Compound & Case & Method & Remark & Result \\
\hline
amorphous organosilicate dielectric (SiCOH) averaging 0.33 methyl groups per silicon atom (simulated as Si₃₀C₁₀O₅₅H₃₀) & reaction Si-O + H2S → Si-SH + H-O of one molecule with one Si-O bond, at one 1.63 Å bond in a bridge with Si–O–Si angle 151°, chosen for an energetically low product, nearest neighbours 3 O and 1 C for the attacked Si and 2 Si for the leaving O & rev-vdW-DF2 on r²SCAN+rVV10 geometries & the same calculation in r2SCAN+rVV10 missed its lab check on reaction energies; the glass is a bond-switching model & ΔE_r with respect to the isolated gas molecule and the empty glass host (exothermic if < 0) -0.05 eV \\
non-crystalline In-Zn oxide of metal composition In:Zn = 1:5 & O atom (bonded to 1 In and 3 Zn; 2.59 Å from the defect) at interstitial H (charge -1; as H on metal; nearest metals In at 1.8 Å, Zn at 1.8 Å, Zn at 2.8 Å, Zn at 2.9 Å and Zn at 3.0 Å) & r²SCAN & not checked against measurements; a learned potential made the glass; usually not the lowest form at this charge; without the cell's charged background, about 0.2 eV higher per unit of positive charge; with the core hole its sign may differ & O 1s BE shift (initial state only) vs. mean O BE of the defect-free film -0.34 eV; defect-induced initial-state shift in the O 1s binding energy of the same atom -0.15 eV \\
amorphous Hf₀.₅Zr₀.₅O₂ film on amorphous SiO₂ & O vacancy (charge +2; 0.3 Å into the amorphous Hf0.5Zr0.5O2 from the interface; nearest its centre are O at 1.5 Å, Zr at 2.0 Å and Si at 2.1 Å) in a stack & PBEsol on HSE06 geometries & atoms' shifts narrowly missed their lab check; one small model of the interface; includes a wider rearrangement of the stack; atoms move off their sites & change in initial-state O 1s binding energy caused by the defect at one atom 3.4 Å from its centre 0.21 eV; change in initial-state O 1s binding energy caused by the defect at one atom 3.5 Å from its centre 1.23 eV; change in initial-state Zr 3d binding energy caused by the defect at one atom 3.6 Å from its centre 0.28 eV; change in initial-state O 1s binding energy caused by the defect at one atom 3.6 Å from its centre 0.56 eV; change in initial-state Zr 3d binding energy caused by the defect at one atom 3.8 Å from its centre 0.33 eV \\
Si-Ge bond oxidation by H₂O₂ + NH₃ in water (SiGe, cluster model SiH₃-GeH₃) & 3 additional explicit water molecules, 1 M preassociated etchant, stepwise oxidation & ωB97M-V/C-PCM//B3LYP-D4 & this method missed its lab check & ΔG_RC relative to isolated reactants (T = 25 °C) 37.1 kJ/mol; Gibbs free energy of the first transition state (Si-O bond formation) relative to the separated reactants at 25 °C 62.7 kJ/mol; free energy of the adduct intermediate relative to the isolated reactants at 25 °C 57.3 kJ/mol; G_rel of TS2 (Ge–O formation, Si–Ge and O–O scission, H-transfer, 25 °C, zero at isolated reactants) 83.7 kJ/mol; Gibbs energy ΔG of the post-reactive complex relative to the reactants at infinite separation (25 °C) -390.0 kJ/mol \\
elementary step SiH₄(ads) + Br(ads) → SiH₃(ads) + HBr(ads) on Si-terminated NbSi₂(101̄2) at a precoverage of 6.5 Br nm⁻² & A = 1.53 nm² & r²SCAN+rVV10//rev-vdW-DF2 & the same calculation in rev-vdW-DF2 missed its lab check on clean surfaces' barriers; the barrier may be too high, as the path starts above the reactants' lowest state; the surface itself rearranges; the layer rearranges into a higher form than its reference, and a lower one may exist; it binds differently on the clean surface; the clean surface's value is doubtful & transition-state destabilisation relative to the clean surface, both energies referenced to the gas (positive = less stable) 1.92 eV \\
otherwise clean (101̄0)-oriented GaN surface & reaction Al(CH3)2* + H* → AlCH3* + CH4(g) (elimination from an adsorbed fragment; the group's CH3 leaves with the other site's H) at two bonded surface atoms (Ga-H and N-Al(CH3)2), surface supercell of 1.32 nm² & r²SCAN+rVV10 & the surface rearranged as it relaxed & zero point energy correction to the activation barrier from the path's start -0.05 eV \\
H₃PO₄-mediated Ge–O bond cleavage in Ge(GeH₃)(OH)₂–OGeH₃ in water, a cluster model of germanium's native oxide & associative pathway, 3 additional explicit waters, etchant concentration 1 mol/L & LC-ωPBE-D3(BJ)/SMD//B3LYP-D4 & this method missed its lab check & ΔG_RC relative to isolated reactants (T = 25 °C) 4.5 kJ/mol; ΔG at 25 °C from the separated reactants to the first transition state (Ge–O bond formation with hydrogen transfer) 46.7 kJ/mol; free energy of the adduct intermediate relative to the isolated reactants at 25 °C 30.2 kJ/mol; Gibbs energy ΔG of the post-reactive complex relative to the reactants at infinite separation (25 °C) 15.0 kJ/mol \\
clean IrO₂(110) surface with an adsorbed W_3 cluster & before reaction with the surface & RPBE & the same calculation in r2SCAN+rVV10 missed its lab check; may include a change of the surface itself; rests on an intact structure that is metastable against reacting with the surface; the thin slab distorts & total energy difference, heaped or upright configuration minus flat-lying configuration 0.50 eV \\
amorphous mixed oxide of indium, gallium and zinc in the atomic proportions 2:3:1 & O atom (neighbours Zn at 1.96 Å (which has 4 O), In at 2.11 Å (5 O), In at 2.23 Å (6 O), In at 2.46 Å (5 O); 2.14 Å from the defect) at an O vacancy (charge +2; the missing O was bonded to 2 In and 1 Ga; nearest metals In at 1.7 Å, Ga at 2.1 Å, In at 2.5 Å, Ga at 2.8 Å and Zn at 3.0 Å) & r²SCAN ΔSCF & not checked against measurements; a learned potential made the glass; includes a lasting rearrangement of the glass; without the cell's charged background, about 0.2 eV higher per unit of positive charge & O 1s core-level binding energy shift relative to the O average in the defect-free film 0.60 eV \\
ZnO(101̄0) (wurtzite), hydroxylated, with 3.0 terminal OH/nm², 3.0 bridging OH/nm² and 3.0 H₂O/nm² & Si atom (in C4H12NSi; bonded to 2 H and N, and to O of the surface) of the adsorbed product of the step O-H* + SiH2(NEt2)2 → O-SiH2(NEt2)* + HNEt2, 0.75 nm⁻² coverage & r²SCAN ΔSCF on r²SCAN+rVV10 geometries & not checked against measurements; the product may have lower forms & Si 2p3/2 XPS binding-energy shift referenced to Si bonded to 2 H and 2 N in gaseous H2Si[N(C2H5)2]2 -0.67 eV; initial-state part of the Si 2p3/2 shift (relative to Si bonded to 2 H and 2 N in gaseous SiH2(NEt2)2) 0.11 eV; final-state (screening) part of the Si 2p3/2 shift (relative to Si bonded to 2 H and 2 N in gaseous SiH2(NEt2)2) -0.78 eV \\
α-cristobalite SiO2(101) with 4.9 single silanols per nm² & etch step (*O)SiCl3 + HCl(g) + H2O(g) → *OH + H2O(g) + SiCl4(g) (HCl breaking the last Si-O back bond, with H2O as the proton's relay; once the site has reacted with 2 HCl), 1.63 nm² cell & HSE06-D3(BJ)//r²SCAN+rVV10 & - & calculated electronic gap of the starting thin slab model, counting surface states 7.49 eV; highest occupied level of the slab relative to the vacuum level before reaction -8.91 eV; vacuum-aligned LUMO level of the starting slab -1.42 eV; calculated thin-slab band gap including surface states after the reaction step and removal of any gaseous product 7.49 eV; E_HOMO − E_vac of the slab (after the step, any gaseous product desorbed) -8.87 eV; lowest unoccupied energy level of the slab relative to vacuum after the reaction step and removal of any gaseous product -1.38 eV \\
gaseous CH & name: methylidyne & binary-encounter-Bethe (BEB) theory on G0W0 levels//ωB97X-D3(BJ) & not checked against measurements & electron-impact ionisation rate coefficient for Maxwellian electrons at kT = 2 eV 6.2e-17 m³/s; electron-impact ionisation rate coefficient for Maxwellian electrons at kT = 3 eV 5.5e-16 m³/s; electron-impact ionisation rate coefficient for Maxwellian electrons at kT = 5 eV 3.7e-15 m³/s; electron-impact ionisation rate coefficient for Maxwellian electrons at kT = 10 eV 1.9e-14 m³/s \\